DFT results

At the harmonic transition-state theory on rev-vdW-DF2 level, the reaction Ru(EtCp)2* → Ru(cyclo[C(CH2CH3)CCHCHCH])(EtCp)* + H* on Ru(10-15) precovered with 11.8 H per nm² (1.69 nm² cell) (remark: this method missed its lab check on clean surfaces' barriers; may be too fast, as any rise to the separated fragments isn't counted) shows a log10(reaction probability per collision from the gas) at 300 °C, site blocking by the layer ignored of 0.0.

At the harmonic transition-state theory on r2SCAN+rVV10//rev-vdW-DF2 level, the reaction MoO2Cl2* → MoOCl2* + O* on Mo(321) precovered with 7.2 CH3 per nm² (1.11 nm² cell) (remark: the same calculation in rev-vdW-DF2 missed its lab check on clean surfaces' barriers; the saddle has no imaginary mode on a rigid slab; the layer rearranges into a higher form than its reference, and a lower one may exist; the search may have missed a lower arrangement of the layer; may be too fast, as any rise to the separated fragments isn't counted) shows a log10(reaction probability per collision from the gas) at 300 °C, site blocking by the layer ignored of 0.0.